Computed values

Compound & System & Method & Remark & C_Q(⁶⁷Zn) [MHz] & Quadrupolar asymmetry parameter ηQ \\
\hline
amorphous In-Ga-Zn-O (In:Ga:Zn = 1:3:6) & Zn atom (bonded to 5 O; 3.81 Å from the defect) at an O vacancy holding one H (charge +1; as H on metal; the missing O was bonded to 1 In, 1 Ga and 2 Zn; nearest metals Ga at 1.9 Å, Zn at 2.0 Å, Zn at 2.4 Å, In at 2.8 Å and Zn at 3.6 Å) & r²SCAN & such values missed their lab check; a learned potential made the glass; the sign means little, as η is near 1 & -8.1 & 0.98 \\
non-crystalline Ga-Zn oxide of metal composition Ga:Zn = 1:1 & Zn atom (with a share of the trapped electrons; neighbours O at 1.95, 2.06 and 2.08 Å; nearest metal Zn at 2.41 Å; 2.5 Å from the defect) at interstitial H (charge -1; as a hydroxyl; nearest metals Ga at 2.5 Å, Ga at 2.5 Å, Zn at 2.5 Å, Zn at 2.6 Å and Zn at 2.8 Å) & LAK on r2SCAN geometries & such values missed their lab check; a learned potential made the glass; metals trap two of the electrons, and in HSE06 such forms are almost never as stable as charge +1 & -13.1 & 0.70 \\